{"compound": "YAlSe3", "space_group": "Pm", "system": "(20-1) surface, terminated by Se (out of AlSe2) over Se and Y, from the bulk band edges", "method": "r2SCAN+rVV10", "ionization potential (IP) [eV]": 5.39}
{"compound": "YNi4In", "space_group": "F-43m", "system": "(100) surface, terminated by Y over 2 Ni", "method": "r2SCAN", "WF [eV]": 2.80}
{"compound": "CsHg5Cl11", "space_group": "C2/m", "system": "(010) surface, terminated by 2 Cl over 2 Hg, from the bulk band edges", "method": "r2SCAN+rVV10", "ionization potential (IP) [eV]": 7.56}
{"compound": "cuprite copper(I) oxide", "system": "N–N complex (NO–NO)", "method": "HSE06", "binding energy (p-type limit, E_F = E_v, positive if bound) [eV]": 0.15, "binding energy (E_F = E_v + E_g/2, positive if bound) [eV]": -0.16, "binding energy (n-type limit, E_F = E_c, positive if bound) [eV]": -0.39, "binding energy (neutral defects, positive if bound) [eV]": 0.14}
{"compound": "ZrxCe1−xO2 (x = 0.95)", "space_group": "P21/c", "system": "randomly substituted solid solution", "method": "r2SCAN", "energy of mixing [meV per atom]": 12.8, "solid-solution interaction parameter W [eV per shared site]": 0.807, "D_calc [g cm⁻³]": 5.82, "relative excess volume V^E/V_Vegard [%]": 0.5}
{"compound": "CaCo2Ge2", "space_group": "I4/mmm", "system": "(001) surface, terminated by a half layer of Ca over Ge", "method": "r2SCAN", "magnetic moment within the atomic spheres of the uppermost Co atoms [μ_B]": 0.75}
{"compound": "C-type yttria", "system": "F–H complex (F_O–H_i)", "method": "HSE06", "metastable E(2+/+) - E_VBM [eV]": 4.90, "metastable E_CBM - E(2+/+) [eV]": 0.76, "metastable E(+/0) - E_VBM [eV]": 1.41, "metastable E_CBM - E(+/0) [eV]": 4.25}
{"compound": "2H-tungsten diselenide", "space_group": "P63/mmc", "system": "Mo–vacancy complex (MoW–VW)", "method": "r2SCAN", "remark": "at or just beyond a band edge in HSE06", "E(+/0) - E_VBM [eV]": -0.18}
{"compound": "ZnIn2Se2S2", "space_group": "P1", "system": "Al substituting for Zn (AlZn), in the growth that favours it most", "method": "r2SCAN+rVV10 with HSE06 band edges", "E_form at the VBM (q = +1) [eV]": -1.12, "E_form at the VBM (q = 0) [eV]": 1.04, "E_form at the VBM (q = -1) [eV]": 3.78}
{"compound": "Eu3NbO6", "space_group": "P21/c", "system": "(10-1) surface, terminated by O over O and O", "method": "r2SCAN", "surface energy γ [J/m^2]": 0.97}
{"compound": "MgGeTeO6", "space_group": "P-31c", "system": "vacancy on the Mg sublattice (VMg)", "method": "r2SCAN with HSE06 band edges", "zero-phonon energy for electron capture at a centre of charge -1 [eV]": 3.00, "Franck-Condon shift d_FC for capture of an electron by a center of charge -1 [eV]": 1.26, "average vibrational quantum for electron capture by a centre of charge -1 [meV]": 68, "lower bound on the HR factor for electron capture at charge -1": 18.5, "classical ΔE_b for nonradiative electron capture at charge -1 [eV]": 0.60, "luminescence band maximum for radiative capture of an electron by the defect with charge -1 [eV]": 1.74}
{"compound": "monocalcium aluminate-II", "system": "La substituting for Ca (LaCa), site 4e at 0.0 0.21 0.13, in the growth that favours it most", "method": "r2SCAN with HSE06 band edges", "remark": "further charges may be stable", "defect formation energy at mid-gap [eV]": -1.16}
{"compound": "YCuOSe", "space_group": "P4/nmm", "system": "(001) surface, terminated by a half layer of Cu over Se", "method": "r2SCAN", "surface energy γ [J/m^2]": 0.73}
{"compound": "hafnon (hafnium orthosilicate)", "system": "Al–vacancy complex (AlSi–VO)", "method": "HSE06", "E(2+/+) - E_VBM [eV]": 0.53, "E_CBM - E(2+/+) [eV]": 6.71, "E(+/0) - E_VBM [eV]": 3.94, "E_CBM - E(+/0) [eV]": 3.30, "E(0/-) - E_VBM [eV]": 4.15, "E_CBM - E(0/-) [eV]": 3.09}
{"compound": "Ca2Zn3Si", "space_group": "Fmmm", "system": "(111) surface, terminated by 2 Zn over 2 Ca", "method": "r2SCAN", "surface energy γ [J/m^2]": 0.90}
{"compound": "TaRhTe4", "space_group": "Pmn21", "method": "r2SCAN+rVV10", "V/N [Å³/atom]": 26.6}